orthorhombic Fe3PdPt3Ni5 (Pmmm), Ni-site Cu (Cu_Ni) (site 1 of 3), Cu doping level: 20% by PBE → density of states within about 0.4 eV of the Fermi energy 0.941 states/eV per atom, spin polarization near the Fermi level -51.98 %, total spin magnetic moment of the cell 12.9 μB, largest single-site spin moment (m_max) 3.056 μB
hexagonal MnNiGe (P63/mmc), (11-20) surface, 6.1 Å film by PBE → net spin moment 1.09 Bohr magnetons per atom
tetragonal BaSrTiO4 (I4mm) by PBE (remark: doubtful) → hole effective mass mh* harmonically averaged over directions 1.772 m₀
rock-salt zirconium(III) nitride(001) (Fm-3m), film 9.1 angstroms in thickness by r2SCAN → surface formation energy 1.62 J m⁻²